Relaxed structures from a DFT study of Cu at the coincidence interface of Ir(111) with Al-terminated α-Al2O3(0001)

They can include metastable forms and reference structures, such as a clean host or a free molecule. Learned potentials proposed many of the starting structures, and made any amorphous part.

A periodic cell (Al32CuIr71O48), relaxed in r2SCAN with the first 28 atoms held:
152
Lattice="8.1561 4.7089 0 -8.1561 4.7089 0 0 0 22.6307" pbc="T T T"
O 1.307 0.859 19.34
O 2.683 3.057 19.34
O -2.771 3.213 19.34
O 0.092 3.15 19.34
O 5.385 3.213 19.34
O -1.395 5.411 19.34
O 6.761 5.411 19.34
O -3.987 5.504 19.34
O 4.17 5.504 19.34
O 1.307 5.568 19.34
O 2.683 7.766 19.34
O 0.092 7.859 19.34
Al -1.358 2.355 19.855
Al -5.436 4.71 19.855
Al 2.72 4.71 19.855
Al -1.358 7.064 19.855
Ir 1.306 0.819 21.893
Ir 2.718 3.076 21.893
Ir -2.772 3.174 21.893
Ir 0.058 3.17 21.893
Ir 5.384 3.174 21.893
Ir -1.36 5.43 21.893
Ir 6.796 5.43 21.893
Ir -4.02 5.525 21.893
Ir 1.306 5.528 21.893
Ir 4.136 5.525 21.893
Ir 2.718 7.785 21.893
Ir 0.058 7.879 21.893
Ir -1.358 2.356 1.44
Ir -5.436 4.711 1.44
Ir 2.72 4.712 1.442
Ir -1.358 7.065 1.44
Ir -4.078 2.354 1.475
Ir 1.362 2.354 1.479
Ir 4.078 2.354 1.475
Ir -2.714 4.708 1.482
Ir 0 4.709 1.475
Ir 5.441 4.71 1.478
Ir 8.154 4.708 1.479
Ir 1.362 7.064 1.478
Ir -2.717 1.573 3.66
Ir 0.001 1.571 3.662
Ir 2.722 1.571 3.666
Ir -6.795 3.925 3.661
Ir -4.076 3.926 3.659
Ir -1.351 3.922 3.671
Ir 1.362 3.926 3.659
Ir 4.08 3.927 3.659
Ir 6.794 3.922 3.672
Ir -2.715 6.281 3.659
Ir 0.002 6.279 3.661
Ir 2.722 6.285 3.672
Ir -1.353 0.792 5.907
Ir 1.362 0.787 5.903
Ir -5.431 3.136 5.897
Ir -2.719 3.141 5.91
Ir 0.001 3.146 5.898
Ir 2.725 3.143 5.903
Ir 5.447 3.145 5.895
Ir -4.071 5.497 5.903
Ir -1.355 5.499 5.91
Ir 1.36 5.493 5.91
Ir 4.085 5.494 5.91
Ir 0.01 7.85 5.908
Ir 0.014 0.008 8.139
Ir 1.376 2.35 8.082
Ir -4.079 2.359 8.132
Ir -1.35 2.362 8.094
Ir 4.083 2.358 8.109
Ir -5.433 4.724 8.081
Ir -2.722 4.716 8.1
Ir 0.004 4.706 8.132
Ir 2.723 4.702 8.104
Ir 5.448 4.706 8.09
Ir -1.357 7.073 8.093
Ir 1.371 7.067 8.091
Ir -2.665 1.546 10.318
Ir 0.006 1.621 10.293
Cu 2.687 1.551 10.277
Ir -6.753 3.9 10.291
Ir -1.406 3.9 10.3
Ir 1.411 3.886 10.303
Ir 6.746 3.898 10.304
Ir -4.082 3.987 10.3
Ir 4.073 3.975 10.306
Ir -2.682 6.247 10.307
Ir 0.01 6.338 10.318
Ir 2.672 6.255 10.301
Al 0.007 0.005 12.329
Al 4.05 2.344 12.324
Al -4.084 2.36 12.337
Al -0.004 4.706 12.336
O 0.038 1.661 12.831
O -1.456 3.915 12.841
O 1.419 3.851 12.823
O 6.709 3.919 12.836
O -4.046 4.019 12.829
O 4.113 4.008 12.826
O -2.67 6.21 12.826
O 5.492 6.208 12.83
O 2.624 6.269 12.839
O 0.034 6.367 12.828
O 1.419 8.562 12.836
O 2.631 1.571 12.894
Al -1.357 2.355 13.745
Al 2.719 4.708 13.743
Al -1.364 7.066 13.739
Al -5.438 4.719 13.752
Al 1.369 2.35 14.012
Al -2.722 4.712 14.008
Al 5.437 4.709 14.003
Al 1.359 7.067 14.008
O -1.365 0.894 14.987
O -2.622 3.09 14.988
O -0.089 3.081 14.988
O -5.442 3.248 14.989
O 2.712 3.259 15
O -6.704 5.441 15.004
O -4.162 5.427 15.004
O 1.453 5.446 14.985
O 3.989 5.437 14.985
O -1.365 5.604 14.985
O -2.624 7.799 14.986
O -0.093 7.789 14.988
Al -4.078 2.355 15.848
Al 4.077 2.354 15.848
Al 0 4.71 15.847
Al 8.154 4.708 15.85
Al -1.359 2.355 16.332
Al -5.438 4.709 16.336
Al 2.719 4.708 16.332
Al -1.359 7.064 16.33
O 0.005 1.462 17.188
O 2.811 1.631 17.188
O -4.072 3.814 17.189
O 4.087 3.817 17.187
O -1.268 3.985 17.184
O 1.261 3.974 17.187
O 6.888 3.984 17.185
O 0.006 6.17 17.185
O -2.814 6.329 17.187
O 2.81 6.338 17.185
O 5.341 6.327 17.185
O 1.262 8.68 17.189
Al 1.36 2.355 18.173
Al -2.718 4.71 18.172
Al 5.438 4.709 18.172
Al 1.36 7.064 18.172
Al 0.001 0.001 18.435
Al -4.077 2.355 18.435
Al 4.079 2.355 18.435
Al 0.001 4.71 18.434

A periodic cell (Al32CuIr71O48), relaxed in r2SCAN with the first 28 atoms held:
152
Lattice="8.1561 4.7089 0 -8.1561 4.7089 0 0 0 22.6307" pbc="T T T"
O 1.307 0.859 19.34
O 2.683 3.057 19.34
O -2.771 3.213 19.34
O 0.092 3.15 19.34
O 5.385 3.213 19.34
O -1.395 5.411 19.34
O 6.761 5.411 19.34
O -3.987 5.504 19.34
O 4.17 5.504 19.34
O 1.307 5.568 19.34
O 2.683 7.766 19.34
O 0.092 7.859 19.34
Al -1.358 2.355 19.855
Al -5.436 4.71 19.855
Al 2.72 4.71 19.855
Al -1.358 7.064 19.855
Ir 1.306 0.819 21.893
Ir 2.718 3.076 21.893
Ir -2.772 3.174 21.893
Ir 0.058 3.17 21.893
Ir 5.384 3.174 21.893
Ir -1.36 5.43 21.893
Ir 6.796 5.43 21.893
Ir -4.02 5.525 21.893
Ir 1.306 5.528 21.893
Ir 4.136 5.525 21.893
Ir 2.718 7.785 21.893
Ir 0.058 7.879 21.893
Ir -1.359 2.354 1.433
Ir -5.436 4.71 1.433
Ir 2.718 4.71 1.433
Ir -1.359 7.064 1.437
Ir 0 0.001 1.469
Ir -4.077 2.355 1.473
Ir 1.36 2.355 1.482
Ir -2.715 4.708 1.49
Ir 0.002 4.709 1.47
Ir 5.435 4.708 1.49
Ir -4.077 7.063 1.47
Ir 1.36 7.068 1.49
Ir -2.715 1.575 3.66
Ir 0.002 1.573 3.663
Ir 2.719 1.57 3.662
Ir -6.795 3.93 3.662
Ir -4.082 3.926 3.661
Ir -1.354 3.922 3.662
Ir 1.363 3.923 3.662
Ir 4.075 3.924 3.662
Ir -2.72 6.285 3.659
Ir -0.002 6.274 3.659
Ir 2.723 6.276 3.661
Ir -1.351 8.634 3.659
Ir -1.347 0.789 5.909
Ir -2.72 3.143 5.903
Ir -0.004 3.145 5.892
Ir 2.727 3.143 5.891
Ir 5.443 3.143 5.903
Ir -6.795 5.488 5.892
Ir -4.085 5.503 5.909
Ir -1.36 5.496 5.903
Ir 1.36 5.485 5.91
Ir 4.084 5.497 5.903
Ir 0.001 7.846 5.903
Ir 2.72 7.845 5.902
Cu 1.362 2.357 8.026
Ir 0.014 0.013 8.12
Ir -4.076 2.358 8.124
Ir -1.349 2.359 8.083
Ir 4.067 2.361 8.12
Ir -5.441 4.717 8.084
Ir -2.717 4.712 8.091
Ir 0.007 4.696 8.121
Ir 2.719 4.703 8.083
Ir 5.442 4.711 8.091
Ir -1.356 7.064 8.093
Ir 1.362 7.064 8.09
Ir 0.022 1.61 10.246
Ir 2.675 1.569 10.244
Ir 1.386 3.889 10.247
Ir -2.662 1.536 10.296
Ir -6.742 3.916 10.287
Ir -1.393 3.884 10.285
Ir 6.731 3.894 10.3
Ir -4.072 3.991 10.297
Ir 4.063 3.977 10.288
Ir -2.655 6.238 10.302
Ir 2.662 6.25 10.294
Ir 0.008 6.355 10.303
Al 0.008 0.036 12.327
Al 4.045 2.344 12.327
Al -4.077 2.355 12.329
Al 0.027 4.686 12.327
O -1.444 3.917 12.836
O 6.714 3.919 12.813
O -4.046 4.013 12.829
O 4.115 4.003 12.835
O -2.67 6.21 12.812
O 5.499 6.208 12.831
O 2.627 6.263 12.832
O 0.037 6.356 12.811
O 1.41 8.564 12.835
O 2.618 1.566 12.89
O 0.048 1.661 12.889
O 1.416 3.839 12.888
Al -1.358 7.065 13.723
Al -1.357 2.36 13.753
Al -5.441 4.71 13.753
Al 2.722 4.706 13.754
Al 1.36 2.356 14.04
Al -2.717 4.712 13.999
Al 5.44 4.709 14
Al 1.359 7.064 13.999
O -1.371 0.891 14.995
O -2.624 3.093 14.986
O -0.097 3.082 15.016
O -5.442 3.245 14.986
O 2.718 3.255 15.016
O -6.696 5.439 15.016
O -4.162 5.431 14.995
O 3.991 5.436 14.987
O 1.457 5.453 14.995
O -1.363 5.606 14.978
O -2.619 7.798 14.978
O -0.093 7.789 14.978
Al -4.077 2.355 15.845
Al 0 4.715 15.848
Al 8.153 4.706 15.848
Al -4.072 7.062 15.848
Al -1.357 2.357 16.336
Al -5.439 4.71 16.336
Al 2.721 4.707 16.336
Al -1.358 7.064 16.322
O 0.006 1.46 17.192
O 2.813 1.63 17.192
O -4.072 3.815 17.188
O 4.09 3.817 17.19
O -1.271 3.988 17.19
O 1.263 3.976 17.192
O 6.889 3.982 17.184
O 0.005 6.172 17.184
O -2.813 6.33 17.184
O 2.812 6.338 17.188
O 5.341 6.33 17.188
O 1.262 8.678 17.19
Al 1.36 2.355 18.172
Al -2.719 4.711 18.171
Al 5.44 4.71 18.17
Al 1.36 7.063 18.17
Al 0.002 0 18.434
Al -4.077 2.355 18.433
Al 4.079 2.356 18.434
Al 0.001 4.71 18.434

A periodic cell (Al32CuIr71O48), relaxed in r2SCAN with the first 28 atoms held:
152
Lattice="8.1561 4.7089 0 -8.1561 4.7089 0 0 0 22.6307" pbc="T T T"
O 1.307 0.859 19.34
O 2.683 3.057 19.34
O -2.771 3.213 19.34
O 0.092 3.15 19.34
O 5.385 3.213 19.34
O -1.395 5.411 19.34
O 6.761 5.411 19.34
O -3.987 5.504 19.34
O 4.17 5.504 19.34
O 1.307 5.568 19.34
O 2.683 7.766 19.34
O 0.092 7.859 19.34
Al -1.358 2.355 19.855
Al -5.436 4.71 19.855
Al 2.72 4.71 19.855
Al -1.358 7.064 19.855
Ir 1.306 0.819 21.893
Ir 2.718 3.076 21.893
Ir -2.772 3.174 21.893
Ir 0.058 3.17 21.893
Ir 5.384 3.174 21.893
Ir -1.36 5.43 21.893
Ir 6.796 5.43 21.893
Ir -4.02 5.525 21.893
Ir 1.306 5.528 21.893
Ir 4.136 5.525 21.893
Ir 2.718 7.785 21.893
Ir 0.058 7.879 21.893
Ir -1.359 2.354 1.445
Ir 0.001 0.002 1.469
Ir -4.076 2.353 1.469
Ir 1.359 2.353 1.473
Ir 4.079 2.355 1.473
Ir -5.433 4.706 1.453
Ir -2.716 4.71 1.473
Ir 0 4.709 1.47
Ir 2.715 4.707 1.452
Ir 5.437 4.711 1.472
Ir -1.359 7.067 1.453
Ir 1.36 7.064 1.476
Ir -2.715 1.571 3.662
Ir 0 1.573 3.663
Ir 2.719 1.573 3.66
Ir -6.801 3.926 3.658
Ir -4.074 3.924 3.662
Ir -1.358 3.922 3.662
Ir 1.358 3.923 3.661
Ir 4.083 3.926 3.66
Ir 6.798 3.927 3.662
Ir -2.719 6.276 3.66
Ir 0.003 6.275 3.659
Ir 2.724 6.283 3.659
Ir 1.351 0.79 5.909
Ir -5.439 3.141 5.903
Ir -2.722 3.144 5.891
Ir 0.008 3.144 5.89
Ir 2.724 3.143 5.903
Ir -4.08 5.496 5.902
Ir -1.355 5.483 5.909
Ir 1.365 5.497 5.904
Ir 4.088 5.502 5.909
Ir 6.799 5.487 5.89
Ir -2.716 7.845 5.903
Ir 0.002 7.846 5.903
Cu -1.357 2.354 8.025
Ir -0.009 0.013 8.12
Ir -4.059 2.361 8.119
Ir 1.354 2.358 8.081
Ir -5.436 4.711 8.094
Ir -2.714 4.703 8.081
Ir -0.001 4.695 8.119
Ir 2.722 4.711 8.095
Ir 5.446 4.716 8.081
Ir -4.075 7.064 8.124
Ir -1.357 7.063 8.094
Ir 1.361 7.066 8.089
Ir -2.675 1.567 10.242
Ir -0.015 1.61 10.242
Ir -1.383 3.889 10.24
Ir 2.661 1.538 10.296
Ir -6.729 3.889 10.302
Ir 1.395 3.882 10.289
Ir 6.743 3.919 10.286
Ir -4.054 3.976 10.288
Ir 4.081 3.992 10.298
Ir -2.659 6.246 10.298
Ir 2.656 6.24 10.3
Ir 0.001 6.355 10.301
Al -0.003 0.038 12.326
Al -4.043 2.339 12.326
Al 4.079 2.355 12.329
Al -0.03 4.688 12.325
O 2.625 1.56 12.831
O 1.408 3.855 12.829
O 6.713 3.919 12.831
O -4.04 4.001 12.83
O 4.117 4.013 12.829
O -2.661 6.202 12.829
O 2.637 6.271 12.813
O 0.035 6.356 12.813
O 1.41 8.566 12.812
O 0.033 1.663 12.891
O -1.455 3.906 12.892
O 5.503 6.205 12.891
Al -5.436 4.706 13.735
Al 2.716 4.711 13.734
Al -1.355 7.066 13.735
Al -1.358 2.355 13.785
Al 1.356 2.357 14.015
Al -2.716 4.705 14.015
Al 5.442 4.713 14.016
Al 1.36 7.064 13.987
O -1.367 0.89 15.02
O -2.623 3.095 15.02
O -0.085 3.08 15.02
O -5.444 3.245 14.978
O 2.714 3.249 14.985
O -6.693 5.44 14.993
O -4.168 5.435 14.985
O 1.455 5.448 14.978
O 3.98 5.432 14.993
O -1.363 5.611 14.993
O -2.621 7.8 14.985
O -0.087 7.79 14.978
Al 4.079 2.355 15.844
Al -8.152 4.707 15.848
Al 0.002 4.714 15.848
Al 4.075 7.063 15.848
Al -5.438 4.71 16.327
Al 2.721 4.71 16.327
Al -1.358 7.063 16.327
Al -1.358 2.355 16.35
O 0.01 1.46 17.196
O 2.811 1.631 17.185
O -4.076 3.817 17.189
O 4.086 3.815 17.185
O -1.267 3.988 17.196
O 1.267 3.978 17.188
O 6.891 3.979 17.188
O 0.009 6.172 17.185
O -2.816 6.328 17.185
O 2.809 6.34 17.185
O 5.338 6.326 17.196
O 1.264 8.681 17.185
Al 1.361 2.356 18.171
Al -2.719 4.71 18.171
Al 5.439 4.708 18.171
Al 1.36 7.064 18.169
Al 0.002 0.001 18.434
Al -4.077 2.355 18.434
Al 4.079 2.355 18.432
Al 0.001 4.71 18.434

A periodic cell (Al32CuIr71O48), relaxed in r2SCAN with the first 28 atoms held:
152
Lattice="8.1561 4.7089 0 -8.1561 4.7089 0 0 0 22.6307" pbc="T T T"
O 1.307 0.859 19.34
O 2.683 3.057 19.34
O -2.771 3.213 19.34
O 0.092 3.15 19.34
O 5.385 3.213 19.34
O -1.395 5.411 19.34
O 6.761 5.411 19.34
O -3.987 5.504 19.34
O 4.17 5.504 19.34
O 1.307 5.568 19.34
O 2.683 7.766 19.34
O 0.092 7.859 19.34
Al -1.358 2.355 19.855
Al -5.436 4.71 19.855
Al 2.72 4.71 19.855
Al -1.358 7.064 19.855
Ir 1.306 0.819 21.893
Ir 2.718 3.076 21.893
Ir -2.772 3.174 21.893
Ir 0.058 3.17 21.893
Ir 5.384 3.174 21.893
Ir -1.36 5.43 21.893
Ir 6.796 5.43 21.893
Ir -4.02 5.525 21.893
Ir 1.306 5.528 21.893
Ir 4.136 5.525 21.893
Ir 2.718 7.785 21.893
Ir 0.058 7.879 21.893
Ir -1.358 2.355 1.435
Ir -5.436 4.707 1.435
Ir 2.72 4.708 1.439
Ir -1.36 7.063 1.435
Ir 0.001 0 1.476
Ir -4.074 2.353 1.487
Ir 1.359 2.356 1.474
Ir 4.076 2.352 1.488
Ir -2.718 4.71 1.478
Ir 0.001 4.713 1.488
Ir 5.438 4.709 1.474
Ir 1.361 7.064 1.474
Ir -2.712 1.567 3.665
Ir 0.001 1.569 3.663
Ir -6.795 3.926 3.662
Ir -4.08 3.931 3.662
Ir -1.361 3.918 3.661
Ir 1.364 3.919 3.662
Ir 4.083 3.931 3.662
Ir -5.441 6.275 3.665
Ir -2.71 6.279 3.661
Ir 0.001 6.286 3.666
Ir 2.714 6.278 3.661
Ir -1.356 8.633 3.662
Ir -1.358 0.785 5.898
Ir 1.362 0.787 5.897
Ir -5.446 3.146 5.912
Ir -2.72 3.141 5.905
Ir 0.002 3.129 5.912
Ir 2.725 3.139 5.904
Ir 5.45 3.146 5.912
Ir -4.074 5.498 5.905
Ir -1.356 5.49 5.904
Ir 1.36 5.492 5.905
Ir 4.078 5.498 5.904
Ir 0.002 7.849 5.898
Cu 0.003 0.001 8.129
Ir -1.35 2.342 8.092
Ir 1.356 2.343 8.089
Ir -4.076 2.357 8.121
Ir 4.082 2.357 8.122
Ir -5.449 4.712 8.092
Ir -2.716 4.709 8.083
Ir 0.003 4.709 8.121
Ir 2.72 4.711 8.084
Ir 5.455 4.71 8.089
Ir -1.349 7.076 8.092
Ir 1.354 7.077 8.09
Ir -2.639 1.525 10.295
Ir 2.642 1.526 10.294
Ir 0.004 1.667 10.291
Ir -6.711 3.876 10.293
Ir -1.42 3.892 10.293
Ir 1.423 3.89 10.294
Ir 6.715 3.877 10.291
Ir -4.071 3.994 10.295
Ir 4.081 3.995 10.295
Ir -2.658 6.242 10.295
Ir 2.66 6.244 10.294
Ir 0.005 6.369 10.295
Al 0.001 0.001 12.309
Al -4.078 2.356 12.325
Al 4.081 2.356 12.325
Al 0.002 4.707 12.324
O 0.038 1.649 12.837
O 2.629 1.56 12.833
O -1.448 3.914 12.841
O 1.415 3.85 12.842
O 6.712 3.917 12.836
O -4.041 4.008 12.841
O 4.117 4.008 12.841
O -2.663 6.206 12.84
O 5.493 6.206 12.833
O 2.629 6.269 12.841
O 0.037 6.363 12.832
O 1.411 8.563 12.835
Al -1.357 2.353 13.744
Al -5.438 4.71 13.744
Al 2.72 4.71 13.747
Al -1.357 7.065 13.743
Al 1.36 2.354 14.006
Al -2.717 4.709 14.008
Al 5.44 4.709 14.006
Al 1.36 7.065 14.006
O -1.365 0.894 14.99
O -2.62 3.09 14.991
O -0.09 3.079 14.991
O -5.443 3.249 14.99
O 2.714 3.248 14.992
O -6.698 5.446 14.99
O -4.169 5.435 14.991
O 1.457 5.446 14.991
O 3.989 5.435 14.991
O -1.363 5.603 14.99
O -2.619 7.8 14.991
O -0.089 7.788 14.989
Al 0.001 0.001 15.845
Al -4.077 2.355 15.847
Al 4.08 2.355 15.847
Al 0.001 4.709 15.846
Al -1.359 2.355 16.332
Al -5.436 4.71 16.332
Al 2.72 4.71 16.333
Al -1.358 7.064 16.331
O 0.007 1.461 17.186
O 2.811 1.63 17.187
O -4.071 3.816 17.186
O 4.086 3.816 17.187
O -1.267 3.985 17.186
O 1.263 3.974 17.186
O 6.889 3.984 17.186
O 0.008 6.17 17.187
O -2.815 6.328 17.186
O 2.811 6.339 17.186
O 5.341 6.328 17.187
O 1.263 8.683 17.186
Al 1.36 2.355 18.172
Al -2.718 4.71 18.171
Al 5.439 4.709 18.172
Al 1.361 7.065 18.172
Al 0.001 0.001 18.433
Al -4.077 2.355 18.434
Al 4.08 2.355 18.434
Al 0.001 4.709 18.434

A periodic cell (Al32CuIr72O48), relaxed in r2SCAN with the first 28 atoms held:
153
Lattice="8.1561 4.7089 0 -8.1561 4.7089 0 0 0 22.6307" pbc="T T T"
O 1.307 0.859 19.34
O 2.683 3.057 19.34
O -2.771 3.213 19.34
O 0.092 3.15 19.34
O 5.385 3.213 19.34
O -1.395 5.411 19.34
O 6.761 5.411 19.34
O -3.987 5.504 19.34
O 4.17 5.504 19.34
O 1.307 5.568 19.34
O 2.683 7.766 19.34
O 0.092 7.859 19.34
Al -1.358 2.355 19.855
Al -5.436 4.71 19.855
Al 2.72 4.71 19.855
Al -1.358 7.064 19.855
Ir 1.306 0.819 21.893
Ir 2.718 3.076 21.893
Ir -2.772 3.174 21.893
Ir 0.058 3.17 21.893
Ir 5.384 3.174 21.893
Ir -1.36 5.43 21.893
Ir 6.796 5.43 21.893
Ir -4.02 5.525 21.893
Ir 1.306 5.528 21.893
Ir 4.136 5.525 21.893
Ir 2.718 7.785 21.893
Ir 0.058 7.879 21.893
Ir -4.077 2.354 1.448
Ir -1.359 2.354 1.416
Ir -5.437 4.708 1.417
Ir 2.719 4.709 1.417
Ir -1.359 7.063 1.415
Ir 1.36 2.354 1.456
Ir 4.078 2.354 1.45
Ir -8.154 4.709 1.45
Ir -2.719 4.71 1.452
Ir 0.001 4.708 1.45
Ir 5.439 4.71 1.452
Ir 1.36 7.062 1.452
Ir -2.717 1.572 3.615
Ir 0 1.569 3.617
Ir -6.796 3.924 3.615
Ir -4.079 3.923 3.615
Ir -1.357 3.924 3.615
Ir 1.36 3.925 3.617
Ir 4.08 3.924 3.615
Ir -5.434 6.278 3.617
Ir -2.72 6.282 3.614
Ir -0.001 6.275 3.614
Ir 2.723 6.277 3.615
Ir -1.354 8.632 3.614
Ir -2.728 3.141 5.831
Ir -0.008 3.147 5.827
Ir 2.732 3.144 5.826
Ir -6.796 5.481 5.827
Ir -4.074 5.495 5.838
Ir -1.362 5.498 5.831
Ir 1.359 5.495 5.838
Ir 4.087 5.503 5.83
Ir 6.799 5.491 5.837
Ir 0 7.842 5.831
Ir 2.725 7.838 5.83
Ir -2.71 7.85 5.831
Ir -1.367 2.358 7.993
Ir 1.362 2.355 7.962
Ir -5.433 4.697 7.993
Ir -2.712 4.704 8.012
Ir -0.014 4.722 8.025
Ir 2.73 4.715 7.993
Ir 5.433 4.708 8.012
Ir -4.057 7.071 8.026
Ir -1.357 7.063 8.021
Ir 1.364 7.07 8.012
Ir 0 9.397 8.026
Ir -4.076 2.354 8.067
Ir -0.045 1.532 10.102
Ir 1.352 3.984 10.102
Ir -5.382 6.255 10.102
Ir -2.695 1.565 10.224
Ir -6.767 3.913 10.213
Ir -4.085 3.945 10.226
Ir -1.381 3.904 10.212
Ir 4.075 3.952 10.213
Ir -2.683 6.263 10.223
Ir -0.004 6.316 10.223
Ir 2.704 6.259 10.225
Ir -1.389 8.61 10.221
Cu 1.359 2.355 11.862
Al -0.016 0.018 12.336
Al -4.077 2.354 12.35
Al 0.025 4.715 12.336
Al -4.085 7.041 12.336
O -1.414 3.903 12.888
O 6.702 3.92 12.863
O -4.049 4.009 12.88
O 4.089 3.983 12.889
O -2.666 6.199 12.861
O 5.498 6.212 12.881
O 2.632 6.26 12.88
O 0.045 6.363 12.862
O 1.406 8.595 12.888
O 0.083 1.581 13.123
O 2.668 1.635 13.123
O 1.329 3.847 13.123
Al -1.376 2.361 13.821
Al -5.433 4.691 13.821
Al 2.734 4.721 13.822
Al -1.358 7.064 13.754
Al -2.713 4.71 14.028
Al 5.437 4.705 14.029
Al 1.358 7.067 14.028
Al 1.361 2.355 14.374
O -2.626 3.099 15.031
O -5.447 3.239 15.031
O 3.998 5.435 15.031
O -1.363 5.607 15.017
O -2.617 7.795 15.017
O -0.095 7.788 15.017
O -1.39 0.89 15.06
O -0.122 3.082 15.139
O 2.732 3.276 15.139
O -6.684 5.416 15.139
O -4.152 5.414 15.059
O 1.468 5.469 15.06
Al -4.077 2.355 15.867
Al -0.002 4.742 15.89
Al -4.046 7.05 15.89
Al -0.026 9.398 15.89
Al -1.358 7.064 16.341
Al -1.368 2.361 16.391
Al -5.436 4.698 16.391
Al 2.73 4.715 16.391
O 0.001 1.458 17.23
O 2.818 1.626 17.23
O -4.069 3.811 17.217
O 4.101 3.821 17.229
O -1.279 3.996 17.229
O 1.263 3.981 17.23
O 6.889 3.977 17.209
O 0.001 6.174 17.209
O -2.808 6.332 17.209
O 2.815 6.343 17.217
O 5.336 6.329 17.217
O 1.26 8.666 17.229
Al 1.361 2.355 18.189
Al -2.719 4.712 18.182
Al 5.441 4.709 18.182
Al 1.359 7.062 18.182
Al -4.077 2.355 18.446
Al 4.08 2.358 18.449
Al -8.153 4.707 18.449
Al -0.002 4.709 18.449

A slab (Al32CuIr71O48), relaxed in r2SCAN with the first 28 atoms held:
152
Lattice="8.1561 4.7089 0 -8.1561 4.7089 0 0 0 33.25" pbc="T T F"
O 1.308 0.858 13.185
O 0.092 3.149 13.185
O 2.684 3.057 13.185
O -2.77 3.213 13.185
O 5.386 3.213 13.185
O -1.394 5.411 13.185
O 6.762 5.411 13.185
O -3.986 5.504 13.185
O 4.17 5.504 13.185
O 1.308 5.567 13.185
O 2.684 7.766 13.185
O 0.092 7.858 13.185
Al -1.357 2.355 13.699
Al -5.436 4.709 13.699
Al 2.721 4.709 13.699
Al -1.357 7.064 13.699
Ir 1.307 0.819 15.738
Ir 2.719 3.075 15.738
Ir -2.771 3.173 15.738
Ir 0.058 3.17 15.738
Ir 5.385 3.173 15.738
Ir -1.359 5.43 15.738
Ir 6.797 5.43 15.738
Ir -4.02 5.525 15.738
Ir 1.307 5.528 15.738
Ir 4.136 5.525 15.738
Ir 2.719 7.784 15.738
Ir 0.058 7.879 15.738
Al 0.002 0 6.497
Al -4.076 2.355 6.497
Al 4.08 2.355 6.497
Al 0.002 4.709 6.497
O 2.613 1.553 6.673
O 0.042 1.671 6.673
O 1.43 3.84 6.673
O -1.465 3.908 6.673
O 6.691 3.908 6.673
O -4.036 4.026 6.673
O 4.12 4.026 6.673
O -2.649 6.194 6.673
O 5.508 6.194 6.673
O 2.613 6.262 6.673
O 0.041 6.38 6.673
O 1.43 8.549 6.673
Al -1.357 2.355 7.565
Al -5.435 4.709 7.565
Al 2.721 4.709 7.565
Al -1.357 7.064 7.565
Al 1.361 2.355 7.829
Al -2.717 4.709 7.829
Al 5.439 4.709 7.829
Al 1.361 7.064 7.829
O -1.354 0.888 8.834
O -2.629 3.085 8.834
O -0.089 3.091 8.834
O -5.432 3.243 8.834
O 2.724 3.243 8.834
O -6.707 5.439 8.834
O -4.167 5.445 8.834
O 1.449 5.439 8.834
O 3.989 5.445 8.834
O -1.354 5.597 8.834
O -2.629 7.794 8.834
O -0.089 7.8 8.834
Al 0.002 0 9.714
Al -4.076 2.355 9.714
Al 4.08 2.355 9.714
Al 0.002 4.709 9.714
Al -1.357 2.355 10.163
Al -5.435 4.709 10.163
Al 2.721 4.709 10.163
Al -1.357 7.064 10.163
O 0.007 1.462 11.034
O 2.811 1.628 11.034
O -4.072 3.817 11.034
O 4.085 3.817 11.034
O -1.266 3.982 11.034
O 1.266 3.974 11.034
O 6.89 3.982 11.034
O 0.007 6.171 11.034
O -2.812 6.329 11.034
O 2.812 6.337 11.034
O 5.344 6.329 11.034
O 1.266 8.683 11.034
Al 1.361 2.355 12.015
Al -2.717 4.709 12.015
Al 5.439 4.709 12.015
Al 1.361 7.064 12.015
Al -4.076 2.355 12.284
Al 4.08 2.355 12.284
Al -8.154 4.709 12.284
Al 0.002 4.709 12.284
Ir -1.358 2.354 17.916
Ir -5.437 4.709 17.913
Ir 0 4.707 17.947
Ir 2.72 4.711 17.917
Ir -4.078 7.061 17.946
Ir -1.359 7.063 17.916
Ir 4.078 7.062 17.948
Ir -0.002 9.415 17.95
Ir 1.362 2.353 17.954
Ir -2.714 4.707 17.957
Ir 5.44 4.708 17.956
Ir 1.361 7.063 17.956
Ir -2.717 1.57 20.132
Ir 0.001 1.569 20.134
Ir -6.795 3.925 20.133
Ir -4.076 3.924 20.133
Ir -1.351 3.92 20.144
Ir 1.362 3.925 20.132
Ir 4.078 3.925 20.133
Ir -5.435 6.278 20.14
Ir -2.717 6.278 20.133
Ir 0.001 6.278 20.133
Ir 2.721 6.284 20.145
Ir -1.362 8.629 20.144
Ir -1.355 0.789 22.375
Ir -5.435 3.137 22.368
Ir -2.72 3.138 22.375
Ir 0.001 3.14 22.368
Ir 2.722 3.139 22.372
Ir -6.794 5.494 22.372
Ir -4.075 5.494 22.373
Ir -1.358 5.498 22.374
Ir 1.359 5.491 22.375
Ir 4.085 5.49 22.375
Ir -2.714 7.85 22.368
Ir 0.008 7.847 22.376
Ir 1.376 2.346 24.583
Ir -1.355 2.362 24.573
Ir -8.143 4.715 24.586
Ir -5.435 4.724 24.577
Ir -2.727 4.714 24.589
Ir -0.004 4.703 24.576
Ir 2.721 4.696 24.583
Ir 5.445 4.703 24.578
Ir -4.088 7.056 24.581
Ir -1.359 7.07 24.573
Ir 1.37 7.06 24.579
Ir 4.073 7.06 24.576
Ir -0.004 1.568 26.742
Ir -4.073 3.919 26.741
Ir 1.361 3.929 26.741
Ir 4.081 3.928 26.742
Ir -2.711 6.278 26.742
Ir 1.359 8.63 26.741
Ir -2.714 1.57 26.75
Ir -1.356 3.922 26.751
Cu -5.435 6.277 26.845
Ir 0.002 6.279 26.751
Ir 2.721 6.279 26.751
Ir -1.358 8.631 26.75
